Computed values

- decomposition of surface-bound Al(CH3)Br2 to surface-bound Al(CH3)Br and bromine adatom on Mo(321): harmonic transition-state theory on optB88-vdW//rev-vdW-DF2 (remark: the same calculation in rev-vdW-DF2 missed its lab check on barriers; no saddle, as the path falls straight to the products; a reactant or product has no intact minimum; further bonds break past the saddle) 300 °C reverse rate constant per site at unit coverages, log10(k/s⁻¹) 8.5
- decomposition of surface-bound CH3CH(CH3)NCHCNC(CH3)CH3 to surface-bound CH3CH(CH3)NCHCNC(CH2)CH3 and hydrogen adatom on Ni(111): optB88-vdW//rev-vdW-DF2 (remark: the same calculation in rev-vdW-DF2 missed its lab check) activation energy (Ea) relative to the adsorbed reactant state 0.92 eV
- the reaction CH3NH* → CH2NH* + H* on Si-terminated C49-TiSi2(021) (axes a < c < b): harmonic transition-state theory on rev-vdW-DF2 (remark: this method missed its lab check on barriers) log10(kf/s⁻¹) at 200 °C -1.3, log10(kf/s⁻¹) at 300 °C 1.2, log10(kf/s⁻¹) at 400 °C 2.9
- gaseous dicobalt octacarbonyl (Co2(CO)8), O atom (bonded to C; O-C 1.16 Å; one of 2 alike), molecule in vacuo: HSE06 ΔSCF on r2SCAN+rVV10 geometries binding energy Eb of the oxygen 1s level with respect to the vacuum level on a scale anchored to one measured peak 538.60 eV, O 1s core-level shift with respect to O bound to 2 H atoms in gaseous H2O -1.30 eV
- Al/Ta co-substituted Pca2₁ ZrO2 (Al on 6.25% of cation sites, Ta on 6.25% of cation sites), zero stress, single Zr28Al2Ta2O64 SQS, homogeneous polarization switching via the tetragonal phase: r2SCAN meta-GGA (remark: not checked against measurements) energy barrier for polarization reversal 24.0 meV per formula unit, energy difference between the reversed and initial states at fixed dopant positions 3.1 meV per formula unit, half of the polarisation reversal 2P_s along the c-axis 44.4 μC/cm²
- gas-phase reaction Zr(N(CH3)2)4 + SiH(NH2)3 → ZrH(N(CH3)2)3 + Si(NH2)3(N(CH3)2), second reactant: a molecular model of a hydride on nitride; surface modeled: silicon nitride: transition-state theory with Eckart tunneling on PBE0-D3(BJ)//ωB97X-D3(BJ) (remark: not checked against measurements; another of the model's groups binds in the highest saddle, which may lie too low; overstated, as the saddle lies below the reactants) log10 of the bimolecular rate constant in cm³/(molecule·s) at 100 °C (high-pressure limit) -14.1, log10 of the bimolecular rate constant in cm³/(molecule·s) at 200 °C (high-pressure limit) -14.1, log10 of the bimolecular rate constant in cm³/(molecule·s) at 300 °C (high-pressure limit) -14.7, log10 of the bimolecular rate constant in cm³/(molecule·s) at 400 °C (high-pressure limit) -15.0
- SiH3(NMe2) adsorbed on β-Si3N4(0001) with 6.0 NH2 and 6.0 NH per nm², intact molecule, surface coverage 0.67 nm^-2: ωB97M-V//r2SCAN+rVV10 (remark: not checked against measurements) adsorption energy, defined as E(adsorbate/surface) − E(surface) − E(free adsorbate) -0.42 eV
- reaction SiClOH* → OH* + SiCl* on Mo/Si-terminated tetragonal MoSi2(110): harmonic transition-state theory on rev-vdW-DF2 (remark: this method missed its lab check on barriers) log10(kf/s⁻¹) at 200 °C 3.0, log10(kf/s⁻¹) at 300 °C 4.5, log10(kf/s⁻¹) at 400 °C 5.6, 300 °C reverse rate constant per site at unit coverages, log10(k/s⁻¹) 6.5
- a 6-atom Au cluster on TiN(111), with a full layer of NH in the places of the next N, lowest form found, unreacted with the surface: r2SCAN+rVV10 (remark: this method missed its lab check; a larger cell may hold a lower, longer shape; an idealized termination) per-atom dissociation energy of the supported cluster into isolated adatoms 0.79 eV, energy to remove one atom from the cluster as an isolated adatom 1.19 eV, formation energy per atom relative to the bulk metal 1.31 eV, mean adsorption energy per atom relative to free atoms (positive = exothermic) 2.51 eV, splitting energy into 4-atom + 2-atom adsorbed clusters 1.76 eV, splitting energy into 3-atom + 3-atom adsorbed clusters 1.23 eV
- bare W(110) vs. amorphous Si3N4 (4.3 nm⁻² NH2, 4.3 nm⁻² NH), initial uptake of dichlorobis(cyclopentadienyl)hafnium after the inhibitor (dimethylamino)trimethylsilane (100 Pa; a full layer wherever it stays), precursor gas at 10 Pa: transition-state theory on rev-vdW-DF2//r2SCAN+rVV10 (no better than guessing on published processes) (remark: this method missed its lab check on sticking probabilities; first steps on ideal surfaces, not a film's selectivity; one patch of a glass that a learned potential made; the reference surface relaxed to a lower form; the slab has a lower form; this approach missed its lab check on selectivity; uptake on W(110) is rough) log10 of the uptake rate ratio of W(110) to Si3N4 at 150 °C -1.2, log10 of the uptake rate ratio of W(110) to Si3N4 at 250 °C -1.2, log10 of the uptake rate ratio of W(110) to Si3N4 at 350 °C -1.0
- single N-for-O substitution in an amorphous oxide with cation composition In:Ga:Zn = 4:1:1, O site, pre-defect bonds to In of 2.11/2.11/2.11 Å, EF = EC, vs. ½N2 and ½O2: HSE06 hybrid DFT (remark: a learned potential made the glass; not checked against measurements, and a related check on crystals missed; one site in one model; may include the glass's own relaxation) E_f (q = +1) 5.87 eV, E_f (q = -1) 4.08 eV
- amorphous indium gallium zinc oxide with an atomic ratio of In:Ga:Zn = 2:1:1, O atom (bonded to 2 In and 1 Zn at 1.97 to 2.12 Å), quenched structure 1, no defects: r2SCAN with semicore states (remark: such values missed their lab check; a learned potential made the glass) nuclear quadrupole coupling constant C_Q of ¹⁷O 5.92 MHz